DFT results

Task: estimate the DFT (r2SCAN) result for Tb3FeGaS7 (P63).
Answer: number of electrons in occupied 5d states per Tb atom 1.8, number of electrons in occupied 3d states per Fe atom 6.4, band center ε_3d − E_VBM of occupied Fe states -3.24 eV, number of electrons in occupied 4s states per Ga atom 0.9, band center ε_4s − E_VBM of occupied Ga states -8.69 eV and number of electrons in occupied 4p states per Ga atom 1.7

Task: estimate the DFT (r2SCAN) result for alpha-europium(II) metaborate.
Answer: number of electrons in occupied 2p states per O atom 4.2 and band center ε_2p − E_VBM of occupied O states -7.28 eV

Task: estimate the r2SCAN+rVV10 result for C11H17NO9Zn (P1).
Answer: number of electrons in occupied 2p states per N atom 3.8, band center ε_2p − E_VBM of occupied N states -5.12 eV, number of electrons in occupied 1s states per H atom 0.5, band center ε_1s − E_VBM of occupied H states -5.86 eV, number of electrons in occupied 3d states per Zn atom 10 and band center ε_3d − E_VBM of occupied Zn states -3.76 eV

Q: What does r2SCAN+rVV10 give for Y4PdTeSe2 (P2/m)?
A: The number of electrons in occupied 4d states per Y atom is 2.1, the centroid of the occupied Y 4d PDOS (E_F = 0) is -2.96 eV, the number of electrons in occupied 4d states per Pd atom is 9.3, the centroid of the occupied Pd 4d PDOS (E_F = 0) is -3.42 eV, the number of electrons in occupied 5s states per Te atom is 1.6 and the centroid of the occupied Te 5s PDOS (E_F = 0) is -12.71 eV.

Task: estimate the r2SCAN+rVV10 result for C40H24N6O8Zn2 (P-1).
Answer: number of electrons in occupied 2p states per N atom 3.6, band center ε_2p − E_VBM of occupied N states -3.60 eV, number of electrons in occupied 1s states per H atom 0.7, band center ε_1s − E_VBM of occupied H states -5.61 eV, number of electrons in occupied 3d states per Zn atom 9.9 and band center ε_3d − E_VBM of occupied Zn states -4.56 eV

Q: What does DFT (r2SCAN) give for intermetallic Au3GaAl2 (P2_1/m)?
A: The number of electrons in occupied 3p states per Al atom is 2.2 and the centroid of the occupied Al 3p PDOS (E_F = 0) is -4.39 eV.

Q: What does DFT (r2SCAN) give for Rb3BaMg2F9 (P-3m1)?
A: The number of electrons in occupied 4p states per Rb atom is 6.0, the band center ε_4p − E_VBM of occupied Rb states is -7.05 eV, the number of electrons in occupied 5p states per Ba atom is 5.9, the band center ε_5p − E_VBM of occupied Ba states is -8.50 eV, the number of electrons in occupied 2p states per F atom is 5.8 and the band center ε_2p − E_VBM of occupied F states is -0.89 eV.

Q: What does DFT (r2SCAN) give for C15 HfZn2?
A: The number of electrons in occupied 5d states per Hf atom is 3.6, the centroid of the occupied Hf 5d PDOS (E_F = 0) is -1.88 eV, the number of electrons in occupied 3d states per Zn atom is 9.9 and the centroid of the occupied Zn 3d PDOS (E_F = 0) is -7.53 eV.

Task: estimate the DFT (r2SCAN) result for praseodymium chromium boride (PrCrB4) (Pbam).
Answer: number of electrons in occupied 5d states per Pr atom 2.1, centroid of the occupied Pr 5d PDOS (E_F = 0) -3.69 eV, number of electrons in occupied 3d states per Cr atom 4.9, centroid of the occupied Cr 3d PDOS (E_F = 0) -2.46 eV, number of electrons in occupied 2p states per B atom 2.4 and centroid of the occupied B 2p PDOS (E_F = 0) -3.93 eV

Q: What does DFT (r2SCAN) give for YScO2Te (P2_1/m)?
A: The number of electrons in occupied 5s states per Te atom is 1.7, the band center ε_5s − E_VBM of occupied Te states is -10.71 eV, the number of electrons in occupied 5p states per Te atom is 4.8 and the band center ε_5p − E_VBM of occupied Te states is -2.14 eV.

Task: estimate the DFT (r2SCAN) result for intermetallic CaCoIn4 (Cmcm).
Answer: number of electrons in occupied 3d states per Co atom 7.9, centroid of the occupied Co 3d PDOS (E_F = 0) -1.98 eV, number of electrons in occupied 5s states per In atom 1.2, centroid of the occupied In 5s PDOS (E_F = 0) -5.44 eV, number of electrons in occupied 5p states per In atom 2.2 and centroid of the occupied In 5p PDOS (E_F = 0) -3.02 eV

Task: estimate the DFT (r2SCAN) result for intermetallic VMn4Ga3 (P4/mmm).
Answer: number of electrons in occupied 4p states per Ga atom 2.6 and centroid of the occupied Ga 4p PDOS (E_F = 0) -3.96 eV

Task: estimate the DFT (r2SCAN) result for intermetallic SrLa2In2 (P4/mbm).
Answer: number of electrons in occupied 5d states per La atom 2.1, centroid of the occupied La 5d PDOS (E_F = 0) -1.13 eV, number of electrons in occupied 4f states per La atom 0.1, centroid of the occupied La 4f PDOS (E_F = 0) -0.64 eV, number of electrons in occupied 5s states per In atom 1.3 and centroid of the occupied In 5s PDOS (E_F = 0) -5.06 eV

Q: What does DFT (r2SCAN) give for intermetallic VFeNiAl (F-43m)?
A: The number of electrons in occupied 3d states per V atom is 3.9, the centroid of the occupied V 3d PDOS (E_F = 0) is -2.29 eV, the number of electrons in occupied 3d states per Fe atom is 7.0, the centroid of the occupied Fe 3d PDOS (E_F = 0) is -1.85 eV, the number of electrons in occupied 3d states per Ni atom is 8.8 and the centroid of the occupied Ni 3d PDOS (E_F = 0) is -2.81 eV.

Q: What does DFT (r2SCAN) give for intermetallic Y5ZnGa2 (I4/mcm)?
A: The number of electrons in occupied 4p states per Ga atom is 2.6 and the centroid of the occupied Ga 4p PDOS (E_F = 0) is -1.80 eV.

Task: estimate the DFT (r2SCAN) result for intermetallic Fe2Pt9Au (P4/mmm).
Answer: number of electrons in occupied 3d states per Fe atom 6.4, centroid of the occupied Fe 3d PDOS (E_F = 0) -4.19 eV, number of electrons in occupied 5d states per Pt atom 9.0, centroid of the occupied Pt 5d PDOS (E_F = 0) -3.49 eV, number of electrons in occupied 5d states per Au atom 9.6 and centroid of the occupied Au 5d PDOS (E_F = 0) -4.52 eV

Task: estimate the r2SCAN+rVV10 result for manganese telluride (Mn3Te8) (R-3).
Answer: number of electrons in occupied 3d states per Mn atom 5.4, centroid of the occupied Mn 3d PDOS (E_F = 0) -3.63 eV, number of electrons in occupied 5s states per Te atom 1.9, centroid of the occupied Te 5s PDOS (E_F = 0) -11.42 eV, number of electrons in occupied 5p states per Te atom 4.4 and centroid of the occupied Te 5p PDOS (E_F = 0) -3.05 eV

Q: What does r2SCAN+rVV10 give for rubidium thallium iodide (Rb2TlI3) (C2/m)?
A: The number of electrons in occupied 4p states per Rb atom is 6.0, the band center ε_4p − E_VBM of occupied Rb states is -9.82 eV, the number of electrons in occupied 6s states per Tl atom is 2.0, the band center ε_6s − E_VBM of occupied Tl states is -3.60 eV, the number of electrons in occupied 6p states per Tl atom is 0.9 and the number of electrons in occupied 5p states per I atom is 5.6.

Q: What does r2SCAN+rVV10 give for gold tin telluride (AuSnTe3) (P-1)?
A: The number of electrons in occupied 5d states per Au atom is 9.6, the centroid of the occupied Au 5d PDOS (E_F = 0) is -4.81 eV, the number of electrons in occupied 5s states per Sn atom is 1.9, the centroid of the occupied Sn 5s PDOS (E_F = 0) is -6.03 eV, the number of electrons in occupied 5p states per Sn atom is 2.0 and the number of electrons in occupied 5s states per Te atom is 1.9.

Task: estimate the DFT (r2SCAN) result for LaCeH2Se2 (P-6m2).
Answer: number of electrons in occupied 5d states per La atom 1.9, number of electrons in occupied 4f states per La atom 0.2, band center ε_4f − E_VBM of occupied La states -2.51 eV, number of electrons in occupied 5d states per Ce atom 1.9, number of electrons in occupied 4f states per Ce atom 1.2 and band center ε_4f − E_VBM of occupied Ce states -0.30 eV

Task: estimate the r2SCAN+rVV10 result for C12H16Cl3Cu3N4 (P-1).
Answer: number of electrons in occupied 2p states per N atom 3.2, band center ε_2p − E_VBM of occupied N states -5.96 eV, number of electrons in occupied 1s states per H atom 0.6, band center ε_1s − E_VBM of occupied H states -6.32 eV, number of electrons in occupied 3d states per Cu atom 9.7 and band center ε_3d − E_VBM of occupied Cu states -1.11 eV

Task: estimate the DFT (r2SCAN) result for intermetallic Ni12InSn3 (P4/mmm).
Answer: number of electrons in occupied 3d states per Ni atom 8.9, centroid of the occupied Ni 3d PDOS (E_F = 0) -1.75 eV, number of electrons in occupied 5s states per In atom 1.3, centroid of the occupied In 5s PDOS (E_F = 0) -6.59 eV, number of electrons in occupied 5p states per In atom 2.5 and centroid of the occupied In 5p PDOS (E_F = 0) -4.04 eV

Task: estimate the r2SCAN+U+rVV10 result for rubidium strontium copper chloride (RbSr3Cu4Cl12) (R32).
Answer: number of electrons in occupied 4p states per Rb atom 6.0, centroid of the occupied Rb 4p PDOS (E_F = 0) -9.75 eV, number of electrons in occupied 3d states per Cu atom 9.7, centroid of the occupied Cu 3d PDOS (E_F = 0) -1.96 eV, number of electrons in occupied 3p states per Cl atom 5.7 and centroid of the occupied Cl 3p PDOS (E_F = 0) -2.84 eV

Task: estimate the DFT (r2SCAN) result for titanium gallium phosphide (Ti4GaP) (P4/mcc).
Answer: number of electrons in occupied 3p states per P atom 3.7 and centroid of the occupied P 3p PDOS (E_F = 0) -4.67 eV

Q: What does DFT (r2SCAN) give for intermetallic Nb6MoNi (I4/mmm)?
A: The number of electrons in occupied 4d states per Nb atom is 4.2, the centroid of the occupied Nb 4d PDOS (E_F = 0) is -2.07 eV, the number of electrons in occupied 4d states per Mo atom is 5.4, the centroid of the occupied Mo 4d PDOS (E_F = 0) is -2.17 eV, the number of electrons in occupied 3d states per Ni atom is 8.7 and the centroid of the occupied Ni 3d PDOS (E_F = 0) is -2.25 eV.

Q: What does DFT (r2SCAN) give for intermetallic SrZn2 (P6_3/mmc)?
A: The number of electrons in occupied 3d states per Zn atom is 10 and the centroid of the occupied Zn 3d PDOS (E_F = 0) is -7.27 eV.

Q: What does DFT (r2SCAN) give for ZrTi4Co (C2/m)?
A: The number of electrons in occupied 4d states per Zr atom is 3.3, the centroid of the occupied Zr 4d PDOS (E_F = 0) is -1.79 eV, the number of electrons in occupied 3d states per Ti atom is 2.9, the centroid of the occupied Ti 3d PDOS (E_F = 0) is -1.38 eV, the number of electrons in occupied 3d states per Co atom is 7.8 and the centroid of the occupied Co 3d PDOS (E_F = 0) is -2.36 eV.

Task: estimate the r2SCAN+U result for CoTiTaO6 (P42nm).
Answer: number of electrons in occupied 3d states per Co atom 7.1, band center ε_3d − E_VBM of occupied Co states -2.32 eV, number of electrons in occupied 3d states per Ti atom 1.8, band center ε_3d − E_VBM of occupied Ti states -3.69 eV, number of electrons in occupied 5d states per Ta atom 2.3 and band center ε_5d − E_VBM of occupied Ta states -4.27 eV

Task: estimate the DFT (r2SCAN) result for eta-carbide-type Mo3Co3N.
Answer: number of electrons in occupied 4d states per Mo atom 5.1, centroid of the occupied Mo 4d PDOS (E_F = 0) -2.89 eV, number of electrons in occupied 3d states per Co atom 7.7, centroid of the occupied Co 3d PDOS (E_F = 0) -2.88 eV, number of electrons in occupied 2p states per N atom 4.0 and centroid of the occupied N 2p PDOS (E_F = 0) -6.60 eV

Q: What does DFT (r2SCAN) give for intermetallic Cu13Ga2 (P-1)?
A: The number of electrons in occupied 3d states per Cu atom is 9.8, the centroid of the occupied Cu 3d PDOS (E_F = 0) is -3.19 eV, the number of electrons in occupied 4s states per Ga atom is 1.3, the centroid of the occupied Ga 4s PDOS (E_F = 0) is -7.30 eV, the number of electrons in occupied 4p states per Ga atom is 2.9 and the centroid of the occupied Ga 4p PDOS (E_F = 0) is -4.25 eV.

Task: estimate the DFT (r2SCAN) result for LaYTeO6 (P-31c).
Answer: number of electrons in occupied 5s states per Te atom 0.7, band center ε_5s − E_VBM of occupied Te states -8.57 eV, number of electrons in occupied 5p states per Te atom 1.2, band center ε_5p − E_VBM of occupied Te states -4.73 eV, number of electrons in occupied 2p states per O atom 4.9 and band center ε_2p − E_VBM of occupied O states -1.75 eV

Task: estimate the DFT (r2SCAN) result for intermetallic Zr3Ti2Al4 (C2/m).
Answer: number of electrons in occupied 4d states per Zr atom 3.2, centroid of the occupied Zr 4d PDOS (E_F = 0) -1.71 eV, number of electrons in occupied 3d states per Ti atom 2.9, centroid of the occupied Ti 3d PDOS (E_F = 0) -1.20 eV, number of electrons in occupied 3p states per Al atom 2.4 and centroid of the occupied Al 3p PDOS (E_F = 0) -2.50 eV